Simulation summary

DFT (r2SCAN) predicts that Ga2CuPtCa (space group P4/nmm, No. 129) has an intraband plasma frequency of 5.18 eV, a Fermi velocity vF (rms) of 6.64 ×10⁵ m/s, a λ × ρ0 of 13.2 ×10⁻¹⁶ Ω m², a lowest plasma frequency ωp of 3.73 eV, an ωp,max of 5.77 eV and a resistivity scaling figure of merit ρλ for the best axis of 10.5 ×10⁻¹⁶ Ω m².
DFT (r2SCAN) predicts that Sn2Cu2Pr (space group P4/nmm, No. 129) has an intraband plasma frequency of 4.50 eV, a Fermi velocity vF (rms) of 7.00 ×10⁵ m/s, a λ × ρ0 of 17.9 ×10⁻¹⁶ Ω m², a lowest plasma frequency ωp of 3.70 eV, an ωp,max of 4.86 eV and a resistivity scaling figure of merit ρλ for the best axis of 15.7 ×10⁻¹⁶ Ω m².
DFT (r2SCAN) predicts that CuTi2 (space group Cmcm, No. 63) has an intraband plasma frequency of 2.64 eV, a Fermi velocity vF (rms) of 2.01 ×10⁵ m/s, a λ × ρ0 of 16.2 ×10⁻¹⁶ Ω m², a lowest plasma frequency ωp of 1.89 eV, an ωp,max of 3.04 eV and a resistivity scaling figure of merit ρλ for the best axis of 12.6 ×10⁻¹⁶ Ω m².
DFT (r2SCAN) predicts that IrNiW2 (space group Pmmm, No. 47) has an intraband plasma frequency of 5.53 eV, a Fermi velocity vF (rms) of 5.18 ×10⁵ m/s, a λ × ρ0 of 9.54 ×10⁻¹⁶ Ω m², a lowest plasma frequency ωp of 4.97 eV, an ωp,max of 6.50 eV and a resistivity scaling figure of merit ρλ for the best axis of 7.30 ×10⁻¹⁶ Ω m².